First-principles data

| compound | space group | case | theory | remark | isotropic hyperfine interaction parameter for tantalum-181 [MHz] |
|---|---|---|---|---|---|
| baddeleyite-type HfO<sub>2</sub> | - | defect pair of a Sc substitutional on Hf and a Ta substitutional on Hf (ScHf–TaHf), charge -1, spin 1/2, about C1 symmetry, nucleus: Ta with 7 O at 2.01 to 2.24 Å, part of the defect and with the most spin | DD-PBE0 on HSE06 geometries | transition-metal guests' couplings missed their lab check; much of the isotropic part may be the PAW potential's error; the PAW potential made test molecules' isotropic parts too large; the orbital term is left out, and may be large; the isotropic part lacks core polarization | -537 |
| ordered Hf<sub>0.5</sub>Zr<sub>0.5</sub>O<sub>2</sub> | Pc | defect pair of a Ta substitutional on Hf and a H interstitial (Ta<sub>Hf</sub>–H<sub>i</sub>), polar orthorhombic phase, Hf and Zr in alternate (001) planes, charge +1, spin 1/2, about C1 symmetry, nucleus: Ta with 7 O at 2.01 to 2.31 Å, part of the defect and with the most spin | DD-PBE0 on HSE06 geometries | transition-metal guests' couplings missed their lab check; this charge is never the stable one; much of the isotropic part may be the PAW potential's error; the PAW potential made test molecules' isotropic parts too large; the orbital term is left out, and may be large; the isotropic part lacks core polarization | -505 |